We ran r²SCAN+rVV10 on an MFM capacitor at V = 0 (film: Pca21 Hf$_{0.5}$Zr$_{0.5}$O$_{2}$ (001), both electrodes: TaN (111) with Ta termination) (8-cation-plane film, ordered alloy, TaN (rock salt) strained in-plane to the film, abrupt interfaces, single domain, P referenced to cubic fluorite, top interface short of 1/2 O per outermost cation, P pointing toward the top interface) (remark: not checked against measurements; an electrode reconstructed; an electrode reconstructed in the reference capacitor) and found that its change in the top electron barrier on going from the stoichiometric to the off-stoichiometric interface is -1.29 eV.

When (0001)-oriented wurtzite Al$_{0.67}$Sc$_{0.33}$N between short-circuited titanium-terminated TiN(111) electrodes (8 cation planes thick, ordered alloy with zigzag chains of the rarer cation, rock-salt TiN strained to fit the film, abrupt single-domain model, with 1/3 N removed and 1/3 O added for each outermost cation at its top interface, polarized toward the top interface) is calculated with r²SCAN+rVV10 (remark: not checked against measurements; the electrode is strained by up to 5.6%), the change in the top electron barrier on going from the stoichiometric to the off-stoichiometric interface is -0.99 eV.

When a Pca2_1 Hf$_{0.5}$Zr$_{0.5}$O$_{2}$(001) ferroelectric capacitor with Si-terminated CoSi$_{2}$(001) electrodes under short-circuit boundary conditions (8 cation planes thick, ordered alloy, fluorite-type CoSi2 strained to fit the film, abrupt single-domain model, polarization counted from cubic fluorite, with 1 O removed for each outermost cation at its top interface, polarized away from the top interface) is calculated with TASK on r²SCAN+rVV10 geometries (remark: not checked against measurements; the electrode is strained by up to 5.1%), the change in the top electron barrier on going from the stoichiometric to the off-stoichiometric interface is -0.04 eV.

When a short-circuited RuAl(110)/Hf$_{0.5}$Zr$_{0.5}$O$_{2}$(001)/RuAl(110) capacitor with a ferroelectric Pca2_1 film (8 cation planes thick, ordered alloy, CsCl-type RuAl strained to fit the film, abrupt single-domain model, polarization counted from cubic fluorite, with 1 O added for each outermost cation at its top interface, polarized away from the top interface) is calculated with PBEsol on r²SCAN+rVV10 geometries (remark: not checked against measurements; an electrode reconstructed), the change in the top electron barrier on going from the stoichiometric to the off-stoichiometric interface is 0.04 eV.

When ferroelectric orthorhombic (Pca2_1) Hf$_{0.5}$Zr$_{0.5}$O$_{2}$(111) sandwiched between short-circuited Ir(111) electrodes (6 cation planes thick, ordered alloy, fcc Ir strained to fit the film, abrupt single-domain model, polarization counted from cubic fluorite, with 1/2 O removed for each outermost cation at its top interface, polarized toward the top interface) is calculated with RPBE on r²SCAN+rVV10 geometries (remark: not checked against measurements), the change in the top electron barrier on going from the stoichiometric to the off-stoichiometric interface is -0.28 eV.

We ran r²SCAN+rVV10 on a shorted capacitor of polar (Pca21) HfO2 (111) between Ru(0001) electrodes (6 cation planes thick, hcp Ru strained to fit the film, abrupt single-domain model, polarization counted from cubic fluorite, with 1 O removed for each outermost cation at its top interface, polarized away from the top interface) (remark: not checked against measurements) and found that its change in the top electron barrier on going from the stoichiometric to the off-stoichiometric interface is -0.25 eV.

When a wurtzite-structured Al$_{0.67}$Sc$_{0.33}$N(0001) thin film with ruthenium (0001) top and bottom electrodes shorted together (8 cation planes thick, ordered alloy with zigzag chains of the rarer cation, hcp Ru strained to fit the film, abrupt single-domain model, with 1/3 N removed for each outermost cation at its top interface, polarized toward the top interface) is calculated with TASK on r²SCAN+rVV10 geometries (remark: not checked against measurements), the change in the top electron barrier on going from the stoichiometric to the off-stoichiometric interface is -1.00 eV.

We ran RPBE on r²SCAN+rVV10 geometries on an MFM capacitor at V = 0 (film: Pca21 ZrO$_{2}$ (001), both electrodes: TiN (111) with Ti termination) (8 cation planes thick, rock-salt TiN strained to fit the film, abrupt single-domain model, polarization counted from cubic fluorite, with 1/2 F added for each outermost cation at its top interface, polarized toward the top interface) (remark: not checked against measurements; a band edge is near the Fermi level in r2SCAN+rVV10, so carriers may spill into the film in the reference capacitor; electrons in the film probably pin an interface's barrier in the reference capacitor) and found that its change in the top electron barrier on going from the stoichiometric to the off-stoichiometric interface is 0.52 eV.